Calculated properties

Q: What does r²SCAN give for the (11-20) facet of Ca1 Hg1 Sn1 in P6_3mc (film thickness 9.6 Å)?
A: The theoretical lowest direct band-gap energy E_dir is 0.236 eV.

Task: estimate the r²SCAN result for the (0001) facet of Au1 Pt2 Te3 in P-3m1 (film thickness 5.1 Å) (remark: doubtful: the gap is so narrow that the bands may be crossed or inverted).
Answer: theoretical band gap 0.02 eV